Simulation summary

oxygen vacancy in amorphous In–Ga–Zn–O (In:Ga:Zn = 1:1:4), electron chemical potential at the CBM, ½O₂ as the reservoir | DD-PBE0 (remark: a learned potential made the glass; not checked against measurements) | σ over samples of min E_f + E_m (long-range), charge +2: 0.17 eV
gas-phase dissociation Ta(NtBu)(NH2) → Ta(NtBu) + NH2 | ωB97M-V//ωB97X-D3(BJ) (remark: not checked against measurements) | 0 K bond dissociation energy: 4.07 eV
hydroxylated α-Al₂O₃(0001) slab bearing 15.3 bridging OH per square nanometer of surface, band of the O-H stretch of OH bonded to two Al (the higher in wavenumber of 2 such; 2 modes per cell) at the reacting site before the step O-H* + Hf(OMe)4 → O-Hf(OMe)3* + MeOH, cell covering 1.4 square nanometres | r2SCAN+rVV10 | mean length of the bonds involved in the stretch: 0.957 Å | axial component of the bond's Cartesian interatomic force constant: 51.1 eV/Å²
MoF3 adsorbed on Si-terminated tetragonal MoSi2(112) | detailed balance with unit sticking on optB88-vdW//rev-vdW-DF2 (remark: the same calculation in rev-vdW-DF2 missed its lab check on binding energies) | log10 k_des (s⁻¹) at 200 °C: -17.3 | log10 k_des (s⁻¹) at 300 °C: -11.1 | log10 k_des (s⁻¹) at 400 °C: -6.8